{"compound": "otherwise hydrogen-terminated 4H-SiC(0001) surface with steps one bilayer high", "system": "reaction H(g) + NH2* → NH* + H2(g) (abstraction by a radical) at a surface C atom at a step's edge, with an H-terminated C neighbour, 2.62 nm² supercell", "method": "ωB97M-V//r²SCAN+rVV10", "remark": "not checked against measurements", "E(separated products) − E(separated reactants) [eV]": -0.50}
{"compound": "hydroxylated α-Al2O3(0001) slab bearing 15.3 bridge-bonded OH per nm²", "system": "etch step *Al + *OH + HCl(g) + H2O(g) → *Al-Cl + H2O(g) + H2O(g) (HCl turning OH into H2O, with H2O as the proton's relay), in-plane supercell area: 1.37 nm2", "method": "ωB97M-V//r²SCAN+rVV10", "remark": "not checked against measurements", "energy of reaction between the separated reactants and the separated products [eV]": 0.32, "reaction energy with products still adsorbed, relative to the separated reactants [eV]": -0.71, "desorption energy (E_des) of both product molecules [eV]": 1.03}
{"compound": "bare Si(001)-(2×1) surface, biaxial strain +3.0%", "system": "reaction Sn (adatom) + Si (top layer) → Sn (top layer) + Si (adatom) (an adatom's exchange into the top layer), 2.51 nm² simulation cell", "method": "HSE06-D3(BJ)//r²SCAN+rVV10", "remark": "not checked against measurements; its electronic state is in doubt", "ΔE_rxn [eV]": 0.19}
{"compound": "NH2/NH-terminated amorphous Si3N4 (4.3 NH2/nm², 4.3 NH/nm²)", "system": "reaction N-H* + Hf(NO3)4 → N-Hf(NO3)3* + HNO3 at a full inhibitor layer of acetic acid (bound by AcOH + NH2* → C2H3O2* + NH3; 4.3 per nm²), 1.16 nm² periodic slab model", "method": "ωB97M-V//r²SCAN+rVV10", "remark": "not checked against measurements; its edge-sharing tetrahedra may be unusually reactive; one patch of a glass that a learned potential made; the slab has a lower form", "reaction energy from the separated reactants to the adsorbed products [eV]": 0.22, "E(separated products) − E(separated reactants) [eV]": 0.47}
{"compound": "amorphous HfO2 with 6.7×10¹⁴ OH/cm²", "system": "reaction O-[C4H12NSi]* + Hf(NMe2)4 → O-Hf(NMe2)3* + [C4H12NSi]NMe2 (Hf(NMe2)4 = tetrakis(dimethylamido)hafnium) at a full inhibitor layer of bis(dimethylamino)dimethylsilane (bound by SiMe2(NMe2)2 + H* → SiC4H12N* + C2H7N; 1.7 per nm²), 1.19 nm² periodic slab model", "method": "r²SCAN+rVV10", "remark": "not checked against measurements; one patch of a glass that a learned potential made; other bonds change too", "reaction energy from the separated reactants to the adsorbed products [eV]": 0.06, "E(separated products) − E(separated reactants) [eV]": -0.34}
{"compound": "bare Au(111)", "system": "reaction SiMe3(NMe2) → SiMe3* + NMe2* (dissociative adsorption), 1.16 nm² cell", "method": "rev-vdW-DF2//r²SCAN+rVV10", "remark": "not checked against measurements; a structure isn't fully relaxed", "energy of the product relative to the separated reactants [eV]": 0.63}
{"compound": "*CH2C(O)O → *CHC(O)O + *H over Mo(110)", "method": "RPBE//rev-vdW-DF2", "remark": "not checked against measurements", "reaction energy relative to isolated adsorbed species, without coadsorbate interactions [eV]": -0.13}
{"compound": "fragmentation of surface-bound Mo((CH3)3CN) into adsorbed atomic molybdenum and adsorbed (CH3)3CN on the silicon-terminated Mo3Si(110) facet", "method": "RPBE//rev-vdW-DF2", "remark": "this method puts whole depositions too far uphill", "reaction energy relative to isolated adsorbed species, without coadsorbate interactions [eV]": 0.43}
{"compound": "Al(N(CH3)2)F2(ad) dissociation to AlF2(ad) + N(CH3)2(ad) over Al3Ti(110) (Al termination)", "method": "optB88-vdW//rev-vdW-DF2", "remark": "this method puts whole depositions too far uphill", "reaction energy relative to isolated adsorbed species, without coadsorbate interactions [eV]": 0.43}
{"compound": "the reaction Rh(CH2CHCCH2)(Cp)* → Rh(Cp)* + CH2CHCCH2* on Rh(211)", "method": "optB88-vdW//rev-vdW-DF2", "remark": "this method puts whole depositions too far uphill", "reaction energy relative to isolated adsorbed species, without coadsorbate interactions [eV]": -0.19}
{"compound": "the reaction Ru(CH2CHCH2)2(cod)* + H* → Ru(CH2CHCH2)(cod)* + CH3CHCH2* on Ru(0001)", "system": "cod: 1,5-cyclooctadiene", "method": "optB88-vdW//rev-vdW-DF2", "remark": "this method puts whole depositions too far uphill", "reaction energy relative to isolated adsorbed species, without coadsorbate interactions [eV]": -1.74}
{"compound": "amorphous WO3 with 4.1 OH per nm² (a model of tungsten's native oxide)", "system": "reaction Ru(tmm)(CO)3 → Ru(tmm)(CO)2* + CO (Ru(tmm)(CO)3 = tricarbonyl(trimethylenemethane)ruthenium) at a full inhibitor layer of trimethoxy(propyl)silane (bound by Si(nPr)(OMe)3 + H* → SiC5H13O2* + CH4O; 2.0 per nm²), less one molecule per cell,, 1.46 nm² cell", "method": "HSE06-D3(BJ)//r²SCAN+rVV10", "remark": "not checked against measurements; a structure isn't fully relaxed; one patch of a glass that a learned potential made", "reaction energy from the separated reactants to the adsorbed products [eV]": 0.88}
{"compound": "bare Si(001)-(2×1) surface, biaxial strain −3.0%", "system": "reaction As (adatom) + Si (top layer) → As (top layer) + Si (adatom) (an adatom's exchange into the top layer), 2.22 nm² simulation cell", "method": "HSE06-D3(BJ)//r²SCAN+rVV10", "remark": "not checked against measurements; a bare dimer is flat rather than buckled in some state", "ΔE_rxn [eV]": 0.20}
{"compound": "the reaction Ru(C2H5)Cl(CO)3* → RuCl(CO)3* + C2H5* on Al-terminated RuAl(100)", "method": "r²SCAN+rVV10//rev-vdW-DF2", "remark": "this method puts whole depositions too far uphill", "reaction energy relative to isolated adsorbed species, without coadsorbate interactions [eV]": -0.79}
{"compound": "ring-opening step cyclo[C(CC)CCHCHCH]* → CCHCHCHCCC* on Al/Co-terminated CoAl(110)", "method": "r²SCAN+rVV10//rev-vdW-DF2", "remark": "not checked against measurements; the slab's lower magnetic state isn't used", "reaction energy relative to isolated adsorbed species, without coadsorbate interactions [eV]": 0.20}
{"compound": "reaction Ir(EtCp)(chd)* + O* → Ir(EtCp)* + cyclo[CH(O)CHCH2CH2CHCH]* on Ir(211)", "system": "chd: 1,3-cyclohexadiene", "method": "RPBE//rev-vdW-DF2", "remark": "this method puts whole depositions too far uphill", "reaction energy relative to isolated adsorbed species, without coadsorbate interactions [eV]": -0.20}
{"compound": "clean W(110) surface", "system": "reaction Hf(NEtMe)4 → C12H31HfN4* + H* (by C-H scission; Hf(NEtMe)4 = tetrakis(ethylmethylamido)hafnium) at a full inhibitor layer of acetylacetone (enol) (bound by Hacac → C5H7O2* + ½ H2; 2.7 per nm²), 1.48 nm² periodic slab model", "method": "r²SCAN+rVV10", "remark": "not checked against measurements; a product has no bond to the surface, and might desorb", "reaction energy from the separated reactants to the adsorbed products [eV]": -0.13}
{"compound": "the reaction Si2H6* → 2 SiH3* on Si-terminated C54-TiSi2(111) precovered with 4.4 CH3CH(CH3)O per nm²", "system": "1.36 nm² cell", "method": "r²SCAN+rVV10//rev-vdW-DF2", "remark": "not checked against measurements; the surface itself rearranges; the layer rearranges into a lower form than its reference; an adsorbed state may be short-lived; the layer has a lower arrangement that the search missed; the search may have missed a lower arrangement of the layer", "reaction energy relative to isolated adsorbed species, without coadsorbate interactions [eV]": 0.70}
{"compound": "reaction Ni(CH2CHCH2)(Cp)* → Ni(cyclo[CCHCHCHCH])(CH2CHCH2)* + H* on Al/Ni-terminated NiAl(110) precovered with 0.6 Ni(Cp) per nm²", "system": "periodic surface cell of 1.64 square nanometres", "method": "optB88-vdW//rev-vdW-DF2", "remark": "this method puts whole depositions too far uphill", "reaction energy relative to isolated adsorbed species, without coadsorbate interactions [eV]": -0.55}
{"compound": "CH3CHC* → CH2CHC* + H* on Ru/Si-terminated RuSi(110) with the CsCl structure", "method": "RPBE//rev-vdW-DF2", "remark": "not checked against measurements", "reaction energy relative to isolated adsorbed species, without coadsorbate interactions [eV]": 0.60}
{"compound": "amorphous SiO2 with 4.1×10¹⁴ OH/cm²", "system": "reaction [CH3O3S]* + MoCl5 → Cl* + [CH3O3S]MoCl4 at a full inhibitor layer of methanesulfonic acid (bound by MeSO3H + OH* → CH3SO3* + H2O; 3.4 per nm²), 1.45 nm² periodic slab model", "method": "r²SCAN+rVV10", "remark": "not checked against measurements; one patch of a glass that a learned potential made; the slab has a lower form", "reaction energy from the separated reactants to the adsorbed products [eV]": -0.49, "E(separated products) − E(separated reactants) [eV]": 0.29}
{"compound": "bond cleavage in CH2C(CH)CH2* yielding CH2C(C)CH2* + H* on ε-TaN(10-11) terminated by N atoms", "method": "optB88-vdW//rev-vdW-DF2", "remark": "not checked against measurements", "reaction energy relative to isolated adsorbed species, without coadsorbate interactions [eV]": -0.28}
{"compound": "Si(001)-(2×1):H surface with SB steps of the nonrebonded type, bare only at the reaction site", "system": "reaction AsH2* + H* → AsH* + H2(g) (elimination from an adsorbed fragment; the group's H leaves with the other site's H, and its As atom bonds to that site) at two neighbouring atoms of a step's edge (Si-AsH2 and Si-H), 4.73 nm² simulation cell", "method": "HSE06-D3(BJ)//r²SCAN+rVV10 with a ωB97M-V cluster correction", "remark": "not checked against measurements", "ΔE_rxn (separated products) [eV]": 1.00, "ΔEr to the adsorbed product state, prior to desorption [eV]": 0.93, "ΔE_des of the gaseous product [eV]": 0.08}
{"compound": "AlH2I* → AlHI* + H* step on the Al-terminated γ-TiAl(110) slab", "method": "r²SCAN+rVV10//rev-vdW-DF2", "remark": "this method puts whole depositions too far uphill; a bond is so stretched that an adsorbate may be little more than its pieces; the slab's lower magnetic state isn't used", "reaction energy relative to isolated adsorbed species, without coadsorbate interactions [eV]": -0.33}
{"compound": "reaction C2* → 2 C* on Al-terminated θ-CuAl2(001)", "method": "r²SCAN+rVV10//rev-vdW-DF2", "remark": "not checked against measurements", "reaction energy relative to isolated adsorbed species, without coadsorbate interactions [eV]": 0.33}
{"compound": "otherwise clean Si(001)-2×1 with one Ge atom substituted at the nearest equivalent top-layer site that is not bonded to the site", "system": "reaction SiH2* → SiH* + H* (decomposition of an adsorbed fragment; the group's H moves to a surface Si atom that is two bonds from its site) bridging the two atoms of one dimer (Si and Si), 2.36 nm² simulation cell", "method": "rev-vdW-DF2//r²SCAN+rVV10", "remark": "not checked against measurements; the path was followed in a higher electronic state", "ΔE_rxn [eV]": 0.17}
{"compound": "non-crystalline TiO2", "system": "reaction Ti-O + NH3 → Ti-NH2 + H-O of one molecule with one Ti-O bond, average of 3 typical bonds", "method": "r²SCAN+rVV10", "remark": "this method missed its lab check on reaction energies; a learned potential made the glass; the search is unsure in glasses with a metal; at some sites the attacked bond doesn't fully break", "energy change on reaction, starting from the free gas and the gas-free glass (negative when favoured) [eV]": 1.30}
{"compound": "CH3C(ads) → CH2C(ads) + H(ads) on Si-terminated PtSi(011) (axes b < a < c)", "method": "r²SCAN+rVV10//rev-vdW-DF2", "remark": "not checked against measurements; the surface itself rearranges", "reaction energy relative to isolated adsorbed species, without coadsorbate interactions [eV]": -0.12}
{"compound": "bond cleavage in HCO* yielding CH* and O* on the Co/Si-terminated (100) facet of CoSi decorated with Si adatoms at 13.7 nm⁻²", "system": "periodic surface cell of 1.17 square nanometres", "method": "r²SCAN+rVV10//rev-vdW-DF2", "remark": "not checked against measurements; the surface itself rearranges; the slab's lower magnetic state isn't used", "reaction energy relative to isolated adsorbed species, without coadsorbate interactions [eV]": -1.40}
{"compound": "loss of one H atom from adsorbed AlH(CH3)Cl to the surface, forming Al(CH3)Cl* and H*, on Al-terminated Al3Ta(110)", "method": "r²SCAN+rVV10//rev-vdW-DF2", "remark": "this method puts whole depositions too far uphill", "reaction energy relative to isolated adsorbed species, without coadsorbate interactions [eV]": 0.70}
{"compound": "non-crystalline Hf2Si2O5N2", "system": "reaction Hf-O + HF → Hf-F + H-O of one molecule with one Hf-O bond, for a single 2.04 Å bond selected for its low transition-state energy, attacked Hf coordinated by 2 N and 3 O, leaving O by 3 Hf at 100° and 143° to that bond", "method": "r²SCAN on r²SCAN+rVV10 geometries", "remark": "the same calculation in r2SCAN+rVV10 missed its lab check on reaction energies; a learned potential made the glass; the search is unsure in glasses with a metal; the attacked bond doesn't fully break", "energy change on reaction, starting from the free gas and the gas-free glass (negative when favoured) [eV]": -0.93}
{"compound": "reaction Mo(OH)* + H* → Mo* + H2O* on Si-terminated hexagonal MoSi2(10-11)", "method": "r²SCAN+rVV10//rev-vdW-DF2", "remark": "this method puts whole depositions too far uphill", "reaction energy relative to isolated adsorbed species, without coadsorbate interactions [eV]": 1.85}